Simulation summary

When BaNi2(AsO4)2(0001) [R-3] (terminated by half a layer of Ba over O) is calculated with r2SCAN+U, the out-of-plane displacement of outer barium atoms (positive away from the slab centre) is -0.48 angstrom.
We ran r2SCAN+U on the (102) surface of MnFe(BO3)2 [P-1] (ending in O over O and MnFeB2O2) and found that its out-of-plane displacement of outer oxygen atoms (positive away from the slab centre) is -0.10 angstrom.
When LaAlH6(10-10) [R-3m] (terminated by H over 2 H and LaAl) is calculated with DFT (r2SCAN), the out-of-plane displacement of outer hydrogen atoms (positive away from the slab centre) is 0.03 angstrom.
When Ba3SrBiO6(10-11) [R-3] (terminated by half a layer of Bi over O and BaO) is calculated with DFT (r2SCAN), the out-of-plane displacement of outer bismuth atoms (positive away from the slab centre) is 0.20 angstrom.